| formula | space group | case | functional | density of states within about 0.4 eV of the Fermi level [states/eV per atom] |
|---|---|---|---|---|
| NiTeS2 | R-3m | neutral Te vacancy, 28-atom cell | PBEsol | 0.588 |